PET-OMAD-S (machine-learned potential) run on tetragonal Pb4GeS3Se2 (I4mm, #107) finished: ΔE_f = -0.46 eV atom⁻¹
PET-OMat-S (machine-learned potential) run on alpha-SnS (Pnma), +1% uniaxial strain along [001] finished: strain energy = 0.028 meV/atom, σ_uniaxial (tensile > 0) = 0.058 GPa
optB86b-vdW run on triclinic Al2TeSeAt2 (P-1, #2) (remark: doubtful: it includes the strain energy of another functional's geometry) finished: ΔE_f = -0.64 eV atom⁻¹
M05-2X run on triclinic BaB2SiTe6 (P1, #1) finished: calculated minimum direct energy gap = 4.492 eV
HISS run on triclinic WMoO6 (P-1, #2) (remark: doubtful) finished: directionally averaged hole effective mass (harmonic mean) = 1.494 m0
vdW-DF-cx run on orthorhombic Ni5Ti (Cmmm, #65) finished: DOS near E_F (about ±0.2 eV) = 1.042 states/eV per atom
PBEsol run on tetragonal Pt3Mo (P4/mmm, #123) finished: unit-cell edge length a = 2.742 Å, unit-cell parameter c = 7.950 Å, density = 18.92 g/cm³, average distance from each atom to its closest neighbor = 2.727 Å [measured: a = 3.897, c = 3.936 Å]
MACE-MPA-0 (machine-learned potential) run on orthorhombic Zn2PdTi (Pmmn, #59) finished: bulk modulus K = 123 GPa
HSE06 run on tetragonal FeCa2O2F2 (I4/mmm, #139) (remark: doubtful) finished: calculated band gap = 1.59 eV
PBEsol run on rhombohedral K4SSe (R-3m, #166) finished: ΔE_f = -1.08 eV atom⁻¹
PET-OMat-S (machine-learned potential) run on cubic GaMn2Cr (Fm-3m, #225), -1.2% (001) biaxial strain (remark: without LO-TO splitting) finished: maximum zone-center phonon frequency (no LO-TO splitting) = 277 1/cm
HSE06 run on orthorhombic Al3InSb4 (Pmm2, #25) (remark: without LO-TO splitting) finished: maximum zone-center phonon frequency (no LO-TO splitting) = 333 1/cm
optB88-vdW run on 2H-VSe2 (P63/mmc) (remark: doubtful) finished: DOS near E_F (about ±0.2 eV) = 0.334 states/eV per atom
MS2 run on hexagonal Zn2V (P6/mmm, #191) (remark: not the ground state; doubtful: it includes the strain energy of another functional's geometry) finished: ΔE_f = 0.05 eV atom⁻¹
PBEsol run on monoclinic Al3GaP2NAs (Pm, #6) finished: maximum zone-centre phonon frequency ω_max of the modelled cell = 607.4 1/cm, enthalpy of mixing ΔH_mix from the Pm end members GaAl3N3As and GaAl3P3As = 100.0 meV/atom
PBEsol run on tetragonal PtCa2H4 (I4/mmm, #139) finished: elastic modulus C33 = 121.6 GPa, elastic modulus C44 = 36.15 GPa, ν_VRH = 0.233, longitudinal wave velocity of the polycrystalline aggregate = 4.410 km s⁻¹, aggregate shear-wave velocity V_S = 2.601 km s⁻¹, Debye temperature (elastic) = 378.0 K
r2SCAN+D3(BJ) run on tetragonal Cu2BaO2 (I4_1/amd, #141), shear strain of +1.5% between the [100] and [001] directions finished: strain energy = 0.208 meV/atom, σ_shear = 0.273 GPa
PBEsol run on monoclinic Al3In2As4Sb (Cm, #8) finished: volume = 26.0 Å³/atom
PBEsol run on rhombohedral GeSi6C (R3m, #160), uniaxially strained by +0.8% along [1-100] (remark: without LO-TO splitting) finished: maximum zone-center phonon frequency (no LO-TO splitting) = 734 1/cm
PBEsol run on monoclinic Nb2Mg2Se7 (C2/m, #12) (remark: without LO-TO splitting) finished: maximum zone-center phonon frequency (no LO-TO splitting) = 297 1/cm
PET-OMat-S+D3(BJ) (machine-learned potential) run on rhombohedral MgCdSSe (R3m, #160), +0.75% (0001) biaxial strain finished: volume = 25.6 Å³/atom
LDA (VWN) run on tetragonal AgZn2BaSi (I4mm, #107), lattice parameters set to BaMg2AgSi values finished: DOS near E_F (about ±0.2 eV) = 0.444 states/eV per atom
r2SCAN run on monoclinic Sr2N2Cl (C2/c, #15), -2% (001) biaxial strain finished: min. optical phonon freq. at Γ (imag. as negative) = 86.92 1/cm
rev-vdW-DF2 run on trigonal Ga6NP4As (P3m1, #156) finished: ΔE_f = -0.29 eV atom⁻¹